Computed values

[DFT-r2SCAN] anti-bixbyite Zn3N2, O interstitial defect: binding energy (BE) of one additional O atom = 0.36 eV, partial atomic volume of a single added O atom = 7.4 Å³, change in total magnetization of the cell upon insertion of one O atom = 0.00 μB